Computed values

formula; symmetry; system; theory; density of states within about 0.2 eV of the Fermi level [states/eV per atom]
Al5N2P2As; I-4m2; on the lattice of Al5N2P2Sb; GGA-PBEsol; 0.114
IrHgS4; P2/m; -; r2SCAN+D3(BJ)-ATM+SOC; 0.455
Sc2TaCo2; Cmmm; -; r2SCAN+rVV10; 1.032
AgRhSi2; P21/m, #11; -; LDA; 0.275